Computed values

* tetragonal LaSc5In4 (P4/mmm): DFT (r2SCAN) ωp 2.87 eV, rms electron group velocity at EF 4.06 ×10⁵ m/s, ρ0λ product 27.5 ×10⁻¹⁶ Ω m², smallest intraband plasma frequency 1.56 eV, ωp,max 3.33 eV, ρλ along the most favorable axis 21.7 ×10⁻¹⁶ Ω m²
* orthorhombic Ba5Bi2AsO (Cmc21): r2SCAN+rVV10 ωp 1.79 eV, rms electron group velocity at EF 4.49 ×10⁵ m/s, ρ0λ product 73.7 ×10⁻¹⁶ Ω m², smallest intraband plasma frequency 0.19 eV, ωp,max 3.06 eV, ρλ along the most favorable axis 25.7 ×10⁻¹⁶ Ω m²
* monoclinic La8RuRh2Pt (P2/m): DFT (r2SCAN) ωp 2.48 eV, rms electron group velocity at EF 3.01 ×10⁵ m/s, ρ0λ product 25.8 ×10⁻¹⁶ Ω m², smallest intraband plasma frequency 2.38 eV, ωp,max 2.65 eV, ρλ along the most favorable axis 23.0 ×10⁻¹⁶ Ω m²
* monoclinic Au2Zn5 (C2/c): DFT (r2SCAN) ωp 6.82 eV, rms electron group velocity at EF 9.98 ×10⁵ m/s, ρ0λ product 11.4 ×10⁻¹⁶ Ω m², smallest intraband plasma frequency 6.22 eV, ωp,max 7.47 eV, ρλ along the most favorable axis 9.44 ×10⁻¹⁶ Ω m²
* orthorhombic Sr2Ir3 (Cmce): DFT (r2SCAN) ωp 3.76 eV, rms electron group velocity at EF 4.79 ×10⁵ m/s, ρ0λ product 18.2 ×10⁻¹⁶ Ω m², smallest intraband plasma frequency 0.74 eV, ωp,max 5.06 eV, ρλ along the most favorable axis 10.2 ×10⁻¹⁶ Ω m²
* tetragonal LaPd2SnSb (P4/nmm): DFT (r2SCAN) ωp 4.40 eV, rms electron group velocity at EF 6.46 ×10⁵ m/s, ρ0λ product 17.5 ×10⁻¹⁶ Ω m², smallest intraband plasma frequency 3.66 eV, ωp,max 4.73 eV, ρλ along the most favorable axis 15.1 ×10⁻¹⁶ Ω m²
* cubic LiCu2Si (Fm-3m): DFT (r2SCAN) ωp 7.78 eV, rms electron group velocity at EF 11.1 ×10⁵ m/s, ρ0λ product 9.11 ×10⁻¹⁶ Ω m²
* orthorhombic La2RhIrGa4 (Amm2): DFT (r2SCAN) ωp 3.75 eV, rms electron group velocity at EF 4.18 ×10⁵ m/s, ρ0λ product 15.7 ×10⁻¹⁶ Ω m², smallest intraband plasma frequency 3.48 eV, ωp,max 3.87 eV, ρλ along the most favorable axis 14.6 ×10⁻¹⁶ Ω m²